First-principles data

| formula | space group | case | theory | surface energy σ [J m⁻²] |
|---|---|---|---|---|
| cubic Pd₆ZrLu | No. 225 | (110) surface plane | DFT (r2SCAN) | 1.9 |